Calculations on Fe₈O₁₁ (C2) with r2SCAN+U yield a magnetic moment of 0.4 Bohr magnetons per atom.
With DFT-PBE, we obtain for KCuTiSe₃ (Cmcm) a magnetic moment of 0.0 Bohr magnetons per atom.
Calculations on Ca2Mn2CoAs3 (Cmcm) with DFT (r2SCAN) yield a magnetic moment of 0.0 Bohr magnetons per atom.
Calculations on Pr₂O₂(O₂) (C2/c) with DFT (r2SCAN) (remark: 4f moments left out) yield a magnetic moment of 0.0 Bohr magnetons per atom.
With r2SCAN+rVV10, we obtain for CuHg₂AsS₄ (Cm) a magnetic moment of 0.0 Bohr magnetons per atom.
With DFT (r2SCAN), we obtain for EuAuP (P6₃/mmc) a magnetic moment of 2.3 Bohr magnetons per atom.
Calculations on MnUO4 (R-3m) with r2SCAN+U yield a magnetic moment of 0.0 Bohr magnetons per atom.
With DFT (r2SCAN), we obtain for Ba₂IrO₄ (I4/mmm) (remark: the magnetic order is undecided) a magnetic moment of 0.1 Bohr magnetons per atom.
With DFT (r2SCAN), we obtain for Zr2TiNbAl2 (P-6m2) a magnetic moment of 0.0 Bohr magnetons per atom.
Calculations on K₂Ni(CO₃)₂ (C2/m) with DFT-PBE yield a magnetic moment of 0.0 Bohr magnetons per atom.
With DFT (r2SCAN), we obtain for GdZnAl (P6₃mc) a magnetic moment of 0.0 Bohr magnetons per atom.
With DFT (r2SCAN), we obtain for WCoBe₂ (P4mm) a magnetic moment of 0.0 Bohr magnetons per atom.
With DFT-PBE, we obtain for NiGeSe (Pca2₁) a magnetic moment of 0.0 Bohr magnetons per atom.
With r2SCAN+rVV10, we obtain for BiPtI (F-43m) a magnetic moment of 0.0 Bohr magnetons per atom.
Calculations on Lu₂IrAl (Fm-3m) with DFT-PBE yield a magnetic moment of 0.0 Bohr magnetons per atom.
Calculations on Li2SrSiS4 (I-42m) with HSEsol yield a magnetic moment of 0.0 Bohr magnetons per atom.